TiCrO2Br2 [Pmm2], on the lattice of TiCrO2Cl2 by r²SCAN+rVV10 → D(E) averaged from about 0.2 eV below to about 0.2 eV above E$_{F}$ 0.416 states/eV per atom, spin polarization near the Fermi level 100 %, largest local spin magnetic moment μ$_{spin}$ 2.571 μ_B
MnNi$_{2}$Ge$_{2}$ [#63] by DFT-PBE (remark: doubtful) → D(E) averaged from about 0.2 eV below to about 0.2 eV above E$_{F}$ 1.409 states/eV per atom